crystal; system; theory; remark; F 1s BE shift, initial-state part (adsorbate-free surface WF added, reference: F bonded to C in gas-phase CHF3) [eV]
structurally distorted (100)-oriented cubic TaN with a bare surface; "F atom (bonded to C; one of 2 alike) of intact adsorbed CHF3, at a coverage of 0.65/nm²"; r²SCAN ΔSCF on r²SCAN+rVV10 geometries; "not checked against measurements; the thin slab distorts; the surface is metastable, as it has a lower form; the slab is probably too thin, so it may be 0.4 eV off"; 0.70